First-principles data

Formula; Symmetry; Case; Theory; Remark; Cleavage energy Ecl [J/m2]
InRhF6; C2/m, No. 12; 2D slab, number of layers: 3; PET-MAD-S 1.6+D3(BJ) (machine-learned potential); -; 0.4
TaSe2; P-6m2; sheet, 3 layers; r2SCAN+rVV10; -; 0.4
Mg2Ga2S2Se3; P-3m1, No. 164; 2D slab, number of layers: 2; r2SCAN+rVV10; -; 0.3
HfNb2Se6; C2/m; sheet, 1 layer; r2SCAN+D3(BJ); -; 0.4
cadmium bromide; R-3m, No. 166; 2D slab, number of layers: 3; LDA; -; 0.2
tungstenite (tungsten disulfide); P63/mmc, No. 194; 2D slab, 1 ML; rev-vdW-DF2; -; 0.4
Si2Se; Cmcm, No. 63; 2D slab, 1 ML; rVV10; -; 0.4
In3Ga3SSe5; Cm, No. 8; 2D slab, 1 ML; r2SCAN+D3(BJ); -; 0.3
2H-CdI2; P-3m1; sheet, 1 layer; r2SCAN+rVV10; -; 0.2
Y2CBr2; R-3m, No. 166; 2D slab, 1 ML; rVV10; -; 0.3
Te2SeO7; Pmn21, No. 31; 2D slab, 1 ML; rVV10; -; 0.8
Li2HOCl; P4mm; sheet, 2 layers; LDA; -; 1.3
LaFAt2; R3m; sheet, 2 layers; PET-MAD-S 1.6+D3(BJ) (machine-learned potential); -; 0.3
CdI2-type vanadium(II) bromide; P-3m1, No. 164; 2D slab, number of layers: 4; PET-OMat-S+D3(BJ) (machine-learned potential); not the ground state; 0.3
Sr2SeBr2; R-3m, No. 166; 2D slab, 1 ML; r2SCAN+D3(BJ); -; 0.2
InClBr2; C2, No. 5; 2D slab, number of layers: 2; r2SCAN+D3(BJ); -; 0.2
HfPtSe2Te2; Cm, No. 8; 2D slab, number of layers: 2; r2SCAN+D3(BJ); -; 0.4
VOBr2; Immm; sheet, 1 layer; r2SCAN+D3(BJ); -; 0.3
TiSTe; P2/m, No. 10; 2D slab, number of layers: 4; rVV10; -; 0.5
Al2Te5; C2/m, No. 12; 2D slab, number of layers: 3; PET-OMat-S+D3(BJ) (machine-learned potential); -; 0.3
Ta2WMo2S10; Cm, No. 8; 2D slab, number of layers: 2; r2SCAN+D3(BJ); -; 0.5
Mg2MnCl6; C2/m, No. 12; 2D slab, 1 ML; rVV10; -; 0.2
H2P2ZrO6; P-3; sheet, 1 layer; r2SCAN+D3(BJ); -; 0.3
Hf2TaSSe5; Cm, No. 8; 2D slab, 1 ML; r2SCAN+D3(BJ); -; 0.4
SnGeSe3; P-31m, No. 162; 2D slab, 1 ML; rev-vdW-DF2; -; 0.3
FeCoTe4; P2/m, No. 10; 2D slab, number of layers: 2; rVV10; -; 0.7
WMo2S5Te; Cm; sheet, 2 layers; rVV10; -; 0.5
ordered Hf0.8Zr0.2S2; C2/m, No. 12; 2D slab, 1 ML; HSE06+D3; -; 0.2
HfSeTe; Cm, No. 8; 2D slab, 1 ML; r2SCAN+D3(BJ); -; 0.3
ordered CuS0.5Te0.5; P4mm, No. 99; 2D slab, number of layers: 4; r2SCAN+D3(BJ); -; 0.7
NbWS4; Cm, No. 8; 2D slab, number of layers: 2; rev-vdW-DF2; -; 0.4
VTe4; P4/nbm, No. 125; 2D slab, number of layers: 2; rVV10; -; 0.4